Calculated properties

| crystal | symmetry | method | E_f [eV per atom] | experimental value |
|---|---|---|---|---|
| In2 O9 Sc4 | P-3c1, trigonal | DFT-r2SCAN | -3.14 | - |
| Bi2 S3 Sb2 | R-3m, rhombohedral | HSE06+D3 | -0.26 | - |
| O4 Pb1 Sn1 | P21212, orthorhombic | r²SCAN+rVV10 | -1.46 | - |
| ordered CaGe0.5Si0.5N2 | Pc, monoclinic | DFT-r2SCAN | -1.13 | - |
| Ni1 S3 Y4 | R-3m, rhombohedral | DFT (LDA) | -1.72 | - |
| O7 Sc5 | C2/m, monoclinic | DFT-r2SCAN | -3.68 | - |
| α-AuSe | C2/m | optB86b-vdW | -0.05 | AuSe (α, C2/m): formation enthalpy = -1.9 kcal/mol (298 K) |
| B1 Mg1 Ni3 | Pm-3m, cubic | DFT-PBEsol | -0.27 | - |
| Hf1 O5 Y2 | Cmcm, orthorhombic | HSE06+D3 | -3.73 | - |
| Y3As2Se | Immm | DFT-r2SCAN | -1.95 | - |
| ordered ZnSe0.5S0.5 | P-4m2, tetragonal | r²SCANh | -0.96 | - |
| V3 Zn2 | I4/mmm, tetragonal | DFT-r2SCAN | -0.04 | - |
| B1 P1 Si2 | P2221, orthorhombic | DFT-r2SCAN | -0.06 | - |
| CsLaO2 | P63/mmc | r²SCANh | -2.81 | - |
| Cd5 O1 S4 | I-4m2, tetragonal | r²SCAN+rVV10 | -0.84 | - |
| C1 Se4 Y5 | R-3m, rhombohedral | rev-vdW-DF2 | -1.61 | - |